Simulation summary

Crystal  System  Functional  Remark  A_iso(⁶⁹Ga) [MHz]  ⁶⁹Ga anisotropic hyperfine parameter b (A∥ = a + 2b) [MHz]
wurtzite GaN  nitrogen-on-gallium antisite, charge -2, spin 1, about C1 symmetry, nucleus: Ga with 4 N at 1.91 to 1.94 Å, 2.72 Å from the atom with the most spin  PBEsol on HSE06 geometries  the state is in doubt; the ground state is unsure; the isotropic part lacks core polarization  161  10.9